Computed values

A gold dopant on a zinc site (Au_Zn) in zinc monoxide (charge -1, atom: Zn with 4 O at 1.90 to 2.02 Å, 3.9 Å from the defect) was studied in r2SCAN, where its Bader charge of Zn (ground state) equals 1.27 e and its change in the Bader charge of Zn (from the perfect crystal) equals 0.00 e.

Within r2SCAN on r2SCAN+rVV10 geometries, a surface Zn atom (bonded to 3 O, and to C of the adsorbate; 1.5 Å below the adsorbate-free surface's top heavy atom) beside intact adsorbed MgCp2 on bare non-crystalline InGaZnO4 (coverage = 0.86/nm2) (remark: one small patch, and a learned potential made the glass; partly dissociated, with a bond stretched by over 18%; at best metastable, as a reacted form is lower) is found to have a Bader charge of Zn (ground state) of 1.21 e and a Bader charge of Zn (with the core hole, counting its charge) of 1.73 e.